First-principles data

With r²SCAN+SOC, we obtain for the (110) face of TaVC2 (P4/mmm) (6.5 Å thick) a density of states within about 0.2 eV of the Fermi level of 0.616 states/eV per atom.